Simulation summary

r²SCAN+D3(BJ) run on Al6P2AsSb3 (P3m1), -3% biaxial strain in the (11-20) plane finished: strain energy = 20.06 meV/atom, mean in-plane stress (negative in compression) = -4.285 GPa
r2SCAN run on In₃AlP₃Sb (Pm, monoclinic), +2.4% uniaxial strain along [100] finished: strain energy = 2.925 meV/atom, σ_uniaxial (tensile > 0) = 1.521 GPa
r²SCAN+D3(BJ)-ATM+SOC run on zircon-type lutetium orthovanadate, -1.2% uniaxial strain along [001] finished: strain energy = 1.624 meV/atom, σ_uniaxial (tensile > 0) = -3.462 GPa
r²SCAN+D3(BJ)-ATM run on CoSb2-type iridium pernitride, +2.4% biaxial strain in the (010) plane finished: strain energy = 28.68 meV/atom, mean in-plane stress (negative in compression) = 19.85 GPa
PBEsol run on wurtzite InAs (P63mc), -4.5% biaxial strain in the (0001) plane, other dimensions held finished: strain energy = 53.60 meV/atom, mean in-plane stress (negative in compression) = -7.417 GPa
PET-OMat-S (machine-learned potential) run on chalcopyrite silver thiogallate (I-42d, tetragonal), -1.5% biaxial strain in the (110) plane finished: strain energy = 2.936 meV/atom, mean in-plane stress (negative in compression) = -1.474 GPa
PBEsol run on BeCdO2 (I-42d), +2% uniaxial strain along [100], other dimensions held finished: strain energy = 2.982 meV/atom, σ_uniaxial (tensile > 0) = 4.811 GPa
PET-OMat-S (machine-learned potential) run on RbKCaSnO4 (P2/m), +3% biaxial strain in the (001) plane finished: strain energy = 15.24 meV/atom, mean in-plane stress (negative in compression) = 4.901 GPa
LDA run on CuCsSe (Cmcm, orthorhombic), -2.4% uniaxial strain along [100] finished: strain energy = 1.316 meV/atom, σ_uniaxial (tensile > 0) = -0.514 GPa
SevenNet-0 (machine-learned potential) run on SrCaAu2Ga2 (P-3m1), +1.5% uniaxial strain along [1-100] finished: strain energy = 0.869 meV/atom, σ_uniaxial (tensile > 0) = 0.769 GPa
PBEsol run on CsCl₂ (I4/mmm, tetragonal), -1.5% uniaxial strain along [100], other dimensions held finished: strain energy = 0.475 meV/atom, σ_uniaxial (tensile > 0) = -0.273 GPa
AM05 run on geikielite (MgTiO3) (R-3), -2.4% uniaxial strain along [1-100] finished: strain energy = 4.729 meV/atom, σ_uniaxial (tensile > 0) = -6.119 GPa